First-principles data

famatinite-type Ga₀.₇₅Al₀.₂₅As, ε_[100] = +1%, uniaxial by GGA-PBEsol => lowest q = 0 optical phonon frequency ν_opt (minus sign if imaginary) 75.04 cm⁻¹
vacancy-ordered double perovskite cesium hexaiodotellurate, under uniaxial strain of +2% in the [111] direction, other dimensions fixed by GGA-PBEsol => relative permittivity ε_r (electronic contribution, averaged over directions) 5.718, polarization-averaged long-wavelength refractive index 2.391
WMo₂SnTe₈, isolated sheet, uniaxial strain ε_yy = +2.25%, y in-plane and ⊥ shortest lattice vector by PBE+D3(BJ) => DOS near E_F (about ±0.2 eV) 0.526 states/eV per atom, energy difference ΔE with respect to the unstrained lattice 3.373 meV per atom, in-plane uniaxial stress (+ tensile, − compressive) 2.636 N/m
orthorhombic ZrVW (Imma), biaxially strained by +2.4% in the (010) plane by GGA-PBE => DOS near E_F (about ±0.2 eV) 1.273 states/eV per atom, energy difference ΔE with respect to the unstrained lattice 14.27 meV per atom, mean in-plane stress (negative in compression) 5.035 GPa
cubic barium titanium oxide by r2SCANh => calculated band gap E_g 2.97 eV; vs lab value: band gap = 3.41 eV (thermal gap from high-temperature equilibrium conductivity (above 600 C), conductivity minimum vs PO2)
monoclinic ferrous metasilicate (C2/c), FM ordering by revTPSS => total magnetic moment per atom 0.80 μB/atom
GaSb (P63/mmc) by PET-OMat-S (machine-learned potential) => average volume per atom 24.5 Å³ per atom
zinc-blende SiGe (F-43m) by PW91 => calculated min. direct gap 1.276 eV